Simulation summary

DFT-r2SCAN gives MgAl [I41/a] a magnesium electric field gradient (Vzz) of -0.67 ×10²¹ V/m², a Mg quadrupolar asymmetry parameter ηQ of 0.60, a Mg quadrupolar coupling constant CQ (absolute value) of 3.20 MHz, a highest ν_NQR(Mg) of 0.905 MHz, an aluminum electric field gradient (Vzz) of 0.66 ×10²¹ V/m² and an Al quadrupolar asymmetry parameter ηQ of 0.79.
DFT-r2SCAN predicts that Ni2In-type Cu₂In has an indium electric field gradient (Vzz) of 5.95 ×10²¹ V/m², an In quadrupolar asymmetry parameter ηQ of 0.00, an In quadrupolar coupling constant CQ (absolute value) of 111 MHz and a highest ν_NQR(In) of 18.5 MHz.
r2SCAN+U gives MoNa₄O₈Sc₃ [R-3m] a scandium electric field gradient (Vzz) of 2.23 ×10²¹ V/m², a Sc quadrupolar asymmetry parameter ηQ of 0.31, a Sc quadrupolar coupling constant CQ (absolute value) of 11.9 MHz, a highest ν_NQR(Sc) of 2.52 MHz, a molybdenum electric field gradient (Vzz) of 1.85 ×10²¹ V/m² and a Mo quadrupolar asymmetry parameter ηQ of 0.02.
DFT-r2SCAN predicts that AlFeMn₂ [Pmmm] has an iron electric field gradient (Vzz) of -3.24 ×10²¹ V/m², a Fe quadrupolar asymmetry parameter ηQ of 0.36, an aluminum electric field gradient (Vzz) of 0.28 ×10²¹ V/m², an Al quadrupolar asymmetry parameter ηQ of 0.96, an Al quadrupolar coupling constant CQ (absolute value) of 0.993 MHz and a highest ν_NQR(Al) of 0.264 MHz.
DFT-r2SCAN gives Al₂CaZn₄ [I4/mmm] a calcium electric field gradient (Vzz) of -0.05 ×10²¹ V/m², a Ca quadrupolar asymmetry parameter ηQ of 0.00, a Ca quadrupolar coupling constant CQ (absolute value) of 0.046 MHz, a highest ν_NQR(Ca) of 0.010 MHz, a zinc electric field gradient (Vzz) of 1.24 ×10²¹ V/m² and a Zn quadrupolar asymmetry parameter ηQ of 0.31.
DFT-r2SCAN predicts that BCoNZr [P4/nmm] has a nitrogen electric field gradient (Vzz) of -0.88 ×10²¹ V/m², a N quadrupolar asymmetry parameter ηQ of 0.00, a N quadrupolar coupling constant CQ (absolute value) of 0.435 MHz and a highest ν_NQR(N) of 0.326 MHz.
DFT-r2SCAN gives hexagonal MnPtGa [P63/mmc] a manganese electric field gradient (Vzz) of -0.95 ×10²¹ V/m², a Mn quadrupolar asymmetry parameter ηQ of 0.00, a Mn quadrupolar coupling constant CQ (absolute value) of 7.57 MHz, a highest ν_NQR(Mn) of 2.27 MHz, a gallium electric field gradient (Vzz) of 9.97 ×10²¹ V/m² and a Ga quadrupolar asymmetry parameter ηQ of 0.00.
r2SCAN+rVV10 predicts that C16H14Ag2CuN6 [C2/c] has a copper electric field gradient (Vzz) of 19.7 ×10²¹ V/m², a Cu quadrupolar asymmetry parameter ηQ of 0.26, a Cu quadrupolar coupling constant CQ (absolute value) of 105 MHz and a highest ν_NQR(Cu) of 52.9 MHz.